Simulation summary

Cd4SnS2Se3 (R-3m) by PET-OMat-S (machine-learned potential) → bulk modulus 60 GPa
Ga3Al3P4As2 (P3m1) by PET-OMAD-S (machine-learned potential) → bulk modulus 75 GPa
CuTi (Pm-3m), on the lattice of CuHf by DFT-PBEsol → bulk modulus 70 GPa
MgS2SeZn2 (#107) by PET-OMAD-S (machine-learned potential) → bulk modulus 63 GPa
Eu2GeSnZn2 (#187) by DFT (r2SCAN) (remark: doubtful: it relaxed to a cell whose proportions differ from the given one's by over 8%) → bulk modulus 49 GPa
Bi2K2Rb2Zn (#166), at the lattice parameters of Cs2K2ZnBi2 by DFT-PBEsol → bulk modulus 10 GPa
Al2Pu (#65) by PET-OMat-S (machine-learned potential) (remark: doubtful: it relaxed to a cell whose proportions differ from the given one's by over 8%) → bulk modulus 61 GPa
Cd2O8SnTi2 (#12) by SevenNet-0 (machine-learned potential) (remark: doubtful: the cell is unstable against strain in DFT) → bulk modulus 125 GPa
HfMgTi2Bi2 (I4mm) by DFT-PBEsol → bulk modulus 78 GPa
Hg3PbTe4 (#121) by SevenNet-0 (machine-learned potential) → bulk modulus 31 GPa
CCoFe2Y (#123) by SevenNet-l3i5 (machine-learned potential) (remark: doubtful: the cell is unstable against strain in DFT) → bulk modulus 233 GPa
CdHf6SiZn4 (#65) by PET-MAD-S 1.6 (machine-learned potential) → bulk modulus 112 GPa
CaMg2S3 (C2/m) by DFT-PBEsol → bulk modulus 71 GPa
Mg4Sn3 (#71) by DFT-PBEsol → bulk modulus 48 GPa
Al2AsB2Sb3 (#42) by PET-OMat-S (machine-learned potential) → bulk modulus 71 GPa
GdLa3O (#123) by MACE-MPA-0 (machine-learned potential) → bulk modulus 50 GPa